Computed values

SevenNet-l3i5 (machine-learned potential) run on hexagonal N₂PbTi (P6̄m2) finished: elastic constant C11 = 139.5 GPa, elastic constant C12 = 226.9 GPa, elastic constant C13 = 121.0 GPa, elastic constant C33 = 298.5 GPa, elastic constant C44 = 32.08 GPa
PET-OMat-S (machine-learned potential) run on δ-H₂Zr (Fm3̄m) (remark: doubtful: the cell is unstable against strain in DFT) finished: elastic constant C11 = 102.9 GPa, elastic constant C12 = 137.2 GPa, elastic constant C44 = 20.30 GPa
SevenNet-0 (machine-learned potential) run on CuAlF4 (R-3m) finished: elastic constant C11 = 69.44 GPa, elastic constant C12 = 170.1 GPa, elastic constant C13 = 88.75 GPa, elastic constant C33 = 146.6 GPa, elastic constant C44 = -18.79 GPa
LDA run on body-centered cubic Ni (remark: doubtful: the cell is unstable against strain in DFT) finished: elastic constant C11 = 225.0 GPa, elastic constant C12 = 265.4 GPa, elastic constant C44 = 176.1 GPa